When Al₃IrSc₂ [P6₃/mmc] is calculated with r²SCAN, the μ_Sc is 0.10 μB and the μ_Ir is -0.04 μB.
When AlIr₄MgSc₂ [P4/mmm] is calculated with r²SCAN, the Fermi-level DOS including spin-orbit effects is 0.29 per eV per atom and the cohesive energy E_c including the spin-orbit interaction is 5.77 eV per atom.
When Pt₃RhY₂Ge₄ [P4̄m2] is calculated with r²SCAN, the Y-site V_zz is 3.52 ×10²¹ V/m², the electric field gradient asymmetry η at the yttrium nucleus is 0.10, the Rh-site V_zz is -4.09 ×10²¹ V/m² and the electric field gradient asymmetry η at the rhodium nucleus is 0.00.
We ran r2SCAN+U on ZrWO4 [I41/amd] and found that its electron mass m* in the basal (ab) plane is 1.1 m₀ and its c-axis electron effective mass is 2.3 m₀.